Simulation summary

Calculations on Sc3PdNi2 (P4/mmm) with HSE06 yield an electronic DOS in a window of about ±0.4 eV centered on the Fermi energy of 0.516 states/eV per atom.

With PBEsol, we obtain for AlZr2Mg (#123) an electronic DOS in a window of about ±0.4 eV centered on the Fermi energy of 0.753 states/eV per atom.

With HSE06, we obtain for Ga substituting for Sn in Nb6IrSn (Pm-3) (1 in 4) an electronic DOS in a window of about ±0.4 eV centered on the Fermi energy of 0.737 states/eV per atom.

With r2SCAN+rVV10, we obtain for a C(N) center (next to 1 Y and 5 Zr) in Zr2YN3 (#139) (1 in 15) an electronic DOS in a window of about ±0.4 eV centered on the Fermi energy of 0.236 states/eV per atom.

Calculations on an Ag(Mg) center in IrMg2Ca (#63) (1 in 16) with r²SCAN yield an electronic DOS in a window of about ±0.4 eV centered on the Fermi energy of 0.400 states/eV per atom.

Calculations on Hg substituting for In (next to 4 Ga and 8 In) in In6GaBi (P4/mmm) (1 in 24) with HSE06 (remark: doubtful) yield an electronic DOS in a window of about ±0.4 eV centered on the Fermi energy of 0.378 states/eV per atom.

Calculations on a Cu(Ca) center in MoCa6O8 (#139) (1 in 12) with PBEsol+SOC yield an electronic DOS in a window of about ±0.4 eV centered on the Fermi energy of 0.271 states/eV per atom, a net magnetic moment of the simulation cell (spin only) of 2.989 Bohr magnetons, a highest spin magnetic moment among all atomic sites of 1.369 Bohr magnetons and a magnitude of the largest atomic orbital magnetic moment of 0.166 Bohr magnetons.

With HSE06, we obtain for Ga2Ru2La (#139) an electronic DOS in a window of about ±0.4 eV centered on the Fermi energy of 0.346 states/eV per atom.

With HSE06, we obtain for a neutral V(Sc) center (site 1 of 2) in ZrHf2Sc3N6 (#12) (36-atom cell) an electronic DOS in a window of about ±0.4 eV centered on the Fermi energy of 0.173 states/eV per atom.

With AM05, we obtain for Nb3Ta4ZrN8 (#156) (remark: doubtful) an electronic DOS in a window of about ±0.4 eV centered on the Fermi energy of 0.254 states/eV per atom.

With PBEsol, we obtain for a Lu(Mo) center (site 1 of 2) in MoN (molybdenum mononitride) (#194) (1 in 16) an electronic DOS in a window of about ±0.4 eV centered on the Fermi energy of 0.402 states/eV per atom.

Calculations on a neutral Sc-on-La antisite in LaScPd6 (P4/mmm) (32-atom cell) with PBEsol yield an electronic DOS in a window of about ±0.4 eV centered on the Fermi energy of 0.580 states/eV per atom.

With r2SCAN+D4, we obtain for CuZnAg4La8Mg2 (#10) an electronic DOS in a window of about ±0.4 eV centered on the Fermi energy of 0.967 states/eV per atom.

With PBEsol, we obtain for a neutral B vacancy (site 3 of 5) in AlB5P4As2 (P3m1) (36-atom cell) an electronic DOS in a window of about ±0.4 eV centered on the Fermi energy of 0.184 states/eV per atom.

With mBEEF, we obtain for Al5RhY (#123) (remark: doubtful) an electronic DOS in a window of about ±0.4 eV centered on the Fermi energy of 0.240 states/eV per atom.

Calculations on a neutral O vacancy in NiCo2O4 (I41/amd) (28-atom cell) with r²SCAN yield an electronic DOS in a window of about ±0.4 eV centered on the Fermi energy of 0.087 states/eV per atom, a spin polarization near EF of -75.93 %, a net magnetic moment of the simulation cell (spin only) of 8 Bohr magnetons and a highest spin magnetic moment among all atomic sites of 1.579 Bohr magnetons.